Li3PS2Se2 in P-421m by WC (remark: doubtful: it includes the strain energy of another functional's geometry) -> ΔE_f -0.8 eV atom⁻¹
Ta5NbC6 in Pmmm, Mo on the Ta site (Mo_Ta) (site 3 of 3), Mo doping level: 10% by PBE -> unit-cell edge length a 3.163 Å, unit-cell edge length b 4.471 Å, cell length c 9.485 Å, mean distance between the dopant and its 6 nearest neighbours 2.251 Å, relative change in volume per atom -0.505 %
Sn2S3Se in P3m1, neutral Se vacancy, 24-atom cell by r2SCAN -> calculated widest band gap in the vicinity of the Fermi level 0.327 eV, calculated energy gap between occupied and unoccupied states 0.327 eV
ordered Sn0.125Si0.375Ge0.5 in Cm by WC -> calculated energy gap between occupied and unoccupied states 0.000 eV